Ta2O5 (Cmmm), Sn substituting for Ta, 1 in 8 by revTPSS (remark: doubtful) => net spin moment of the cell 0.000 μB, largest spin moment on one atom 0.000 μB
Pb7S5SeTe (Cm, No. 8) by DFT-HSE06 => lattice constant a 7.437 Å, lattice constant b 4.294 Å, lattice constant c 24.69 Å
Ca3Pd2 (P4/mbm), neutral N interstitial, 30-atom cell, Pd-rich by MS0 (remark: doubtful: it includes the strain energy of another functional's geometry) => formation energy -1.12 eV
Y3Ru2In (P4/mmm, No. 123) by DFT-r2SCAN => formation energy -0.48 eV per atom
CsRbH2BrCl3 (C2, No. 5) by DFT-PBEsol => hole mass (harmonic mean over directions) 1.523 m_e, shear modulus (Hill average) 5.50 GPa, Young's modulus (Hill average) 14.39 GPa, highest zone-centre vibration of the computed cell 1260 cm⁻¹, energy of mixing from CsRbH2Cl4 and CsRbH2Br4 in the I422 structure 0.589 meV/atom, Poisson's ratio (Hill average) 0.309
Au3Cu (R-3m, No. 166) by DFT-HSE06 (remark: doubtful: it includes the strain energy of another functional's geometry) => formation energy -0.02 eV per atom; vs expt.: Au3Cu (phase not stated): formation enthalpy = -16.1 kJ/mol (298 K)
Ti10Sn7 (P-31m, No. 162) by r²SCAN+SOC => density of states within about 0.4 eV of the Fermi level 0.819 states/eV per atom
ZrCoSi (Pnma, No. 62), (010)-oriented surface, 5.7-Å-thick slab by DFT-HSE06 => work function 4.24 eV